We ran r2SCAN meta-GGA on a neutral O vacancy (next to 1 Fe) in YFe2O4 (C2/m) (28-atom cell, from the pure elements) (remark: doubtful: a label or description may not fit the structure that was computed) and found that its E_form is 4.09 eV.
When Co substituting for B in h-BN (P63/mmc) (1 in 24) is calculated with r2SCAN+rVV10 (remark: doubtful), the total spin moment ms of the cell is 4 μB and the largest local spin magnetic moment μ_spin is 2.542 μB.
When a neutral yttrium vacancy (VY) (site 3 of 3) in diyttrium triselenide (C2/m, monoclinic) (supercell size: 30 atoms, chemical potential limit: Y-rich) is calculated with r2SCAN+D3(BJ)-ATM (remark: doubtful: it includes the strain energy of another functional's geometry), the E_form is 8.27 eV.
When germanium substituting for antimony (GeSb) in As2BiSb (R3m, rhombohedral) (sublattice concentration 1/7) is calculated with vdW-DF2, the density of states within about 0.4 eV of the Fermi energy is 0.177 states/eV per atom.
We ran SG4 on the (001) surface of TaO2 (P21/c) (10.1 Å film) and found that its ionization energy is 4.20 eV.
When PbZnTe2 (P3m1) is calculated with evGW0@r2SCAN, the calculated smallest direct gap is 0.981 eV.
We ran HSE06 hybrid DFT on the AsAuSn(100) surface (C2, monoclinic) (film 16.7 angstroms in thickness) and found that its workfunction is 5.01 eV.
When CuTa2W (P4/mmm, tetragonal) is calculated with EAM (force field) (remark: doubtful: it relaxed to a cell whose proportions differ from the given one's by over 8%), the frequency of the lowest Γ-point optical mode (negative values denote imaginary frequencies) is 106.1 cm-1.